DFT results

compound & space group & case & theory & remark & result & observed \\
\hline
Ge3SiO8 & P3221, #154 & - & r²SCANh & - & calculated band gap E_g 5.66 eV & - \\
Hg3BeTe4 & I-42m, #121 & - & HSE06 & - & calculated band gap E_g 0.87 eV & - \\
CdZn3Se4 & P-43m, #215 & - & a model fitted to full electron-phonon transport (PBEsol, on bands fitted to HSE06's, with spin-orbit coupling) & - & optimised power factor S²σ for hole doping (directional mean, model calibrated on full matrix elements) 9.2 μW/(cm K²) & - \\
MgTeO4 & P21/c & - & r²SCAN, from the elastic constants & - & v_L (polycrystal) 7.18 km s⁻¹; polycrystalline shear wave velocity v_s 4.24 km s⁻¹; Θ_D (elastic) 614 K & - \\
CuAs2O6 & C2/m & - & r²SCAN & - & magnetization M 0.00 μB per atom & - \\
Sc8Se3S4 & C2/m, #12 & - & r²SCAN & - & r2SCAN superconducting coherence length in the clean limit 921 nm; London magnetic penetration depth of the defect-free crystal from r2SCAN 89 nm; λ⟨ω²⟩ (r2SCAN) 188 meV²; r2SCAN logarithmically averaged phonon energy ħω_log 18.0 meV; clean-limit depairing current density 1.39 MA/cm² & - \\
SrCaAl2Si2N6 & P1, #1 & - & r²SCAN & - & B_0 175 GPa & - \\
SrCa(O2)2 & C2/m & - & r²SCANh & - & calculated band gap E_g 4.49 eV & - \\
Pr2SbO2 & I4/mmm & - & r²SCAN & 4f moments left out & magnetization M 0.00 μB per atom & - \\
Hg2ZnSe3 & Imm2, #44 & - & r²SCAN+rVV10 & - & density 7.33 g/cc; energy above the lowest-energy combination of other phases 25 meV/atom; atomization energy per atom 2.30 eV atom⁻¹ & - \\
Ca3AgHf3F20 & P63/m, #176 & - & r²SCAN0 & - & V/N 15.0 Å³ per atom & - \\
Zr2Ti2N3 & C2/m, #12 & - & r²SCAN, for the best-conducting or the mean polarisation & above a zero of ε1 at 1.21 eV that is too damped to count & ħω_p of the lowest plasmon (most conductive polarisation or polarisation average) 15.14 eV & - \\
Cu2GeTeS2 & Imm2 & - & HSE06 & - & heat of formation -0.35 eV atom⁻¹ & - \\
Ba4TiO6 & R-3c, #167 & - & G0W0 with spin-orbit coupling & - & calculated band gap E_g 4.44 eV & - \\
LaGa2Al2 & I4/mmm, #139 & - & r²SCAN & - & heat of formation -0.55 eV atom⁻¹ & - \\
FeRu8 & I4/mmm & - & r²SCAN+DMFT at 600 K with a fixed double counting & - & change in resistivity ρ on lowering the assumed scattering rate from Γ to Γ/10 54 % & - \\
MnFeAl & P63/mmc, #194 & - & r²SCAN+rVV10, from the optical spectrum & - & ħω_p (Drude) 5.16 eV & - \\
SrMg2Ag4 & I4/mmm, #139 & - & r²SCAN & - & B_0 57 GPa & - \\
LiAlSnS4 & I-4, #82 & - & HSE06 & - & calculated band gap E_g 3.27 eV & - \\
ZrSnO4 & Cmmm & - & HSE06+D3 & - & V/N 12.2 Å³ per atom & - \\
LaGaTe2 & Cmcm, #63 & - & r²SCAN+rVV10 & - & magnetization M 0.00 μB per atom & - \\
InSiS3 & P-31m, #162 & - & r²SCAN+rVV10 & - & density 3.64 g/cc; energy above the lowest-energy combination of other phases -1 meV/atom; atomization energy per atom 4.06 eV atom⁻¹ & - \\
pyrochlore Lu2V2O7 & Fd-3m, #227 & - & HSE06 & - & B (HSE06) 221 GPa; G_HSE06 104 GPa; HSE06 Young's modulus 270 GPa & - \\
Cu3Ge & Pm-3m & (211) surface & r²SCAN & - & E_vac − E_F 4.64 eV & Cu3Ge (ε1 (orthorhombic), Pmmn): work function = 4.47 eV (film, epitaxial on c-plane sapphire, twinned, average over surface, KPFM) \\
(10-11)-oriented LaIr2O6 surface & P-31m, #162 & - & r²SCAN & - & surface energy 1.13 J m-2 & - \\
Cu2CdSnTe3S & Cm, #8 & - & r²SCAN+rVV10 & - & lattice thermal conductivity κ_a at room temperature from r2SCAN BTE calculations 4.39 W/m-K; κ_L along b at room temperature (r2SCAN, phonon BTE) 4.08 W/m-K; κ_L,c(300 K) from DFT (r2SCAN) + phonon BTE 3.64 W/m-K; MFP below which phonons contribute 50% of κ_lat at room temperature (r²SCAN, BTE) 91.6 nm; lattice contribution to the thermal conductivity at room temperature (directional average, single isotope per element, r2SCAN + BTE) 3.96 W/m-K; 4-phonon to total scattering rate ratio τ_4ph⁻¹/τ_tot⁻¹ for heat-carrying modes at room temperature (r2SCAN with dispersion correction) 16.9 % & - \\
NaBa3RuO6 & R-3c & - & r²SCAN & - & B_0 94 GPa & - \\
V2O5 & Pnma, #62 & - & r²SCAN+rVV10 & - & m*_DOS,e 4.94 m_e; density of states effective mass of holes m_dh 9.41 m_e; minimum CB to CB+1 separation ΔE_min around the CBM 0.00 eV; minimum directional electron effective mass 1.87 m_e; m*_e along the heaviest axis 32.82 m_e; energy separation between the CBM and the opposite-spin conduction band edge 0.00 eV & - \\
Ag2InGaTe2Se2 & C2, #5 & - & r²SCAN & - & high-frequency dielectric constant ε_∞ (r2SCAN) 8.92 & - \\
Na4CrO5 & I4, #79 & - & TASK & - & calculated difference between the minimum direct gap and the fundamental gap with the TASK functional 0.05 eV & - \\
LiHfSe2 & P-3m1 & - & G0W0@r²SCAN & - & quasiparticle band narrowing at the Fermi energy (G₀W₀ on top of r²SCAN) 2 %; occupied band width W_occ (G0W0 starting from r²SCAN) 1.12 eV; quasiparticle residue Z_F at the Fermi surface in G₀W₀ starting from r2SCAN 0.669 & - \\
Pb8Ti8O23 & Pmm2, #25 & - & r²SCAN with the gap of HSE06, with independent particles & - & largest principal refractive index in the long-wavelength limit 2.55; Wemple–DiDomenico oscillator energy 4.4 eV & - \\